DFT results

YCo2Cu3 intermetallic (P6/mmm, no. 191) was studied in DFT (PBEsol), where its theoretical band gap equals 0.0 eV.